{"formula": "HfZr3N4", "sg": "C2/m", "case": "neutral Hf vacancy, 32-atom cell, from the pure elements", "xc": "PBE", "remark": "doubtful: it includes the strain energy of another functional's geometry", "ΔE_f [eV]": 2.37}